Simulation summary

EuSrSi$_2$N$_4$ (I$\bar{4}$, no. 82) / HSE06 / computed least direct gap 3.18 eV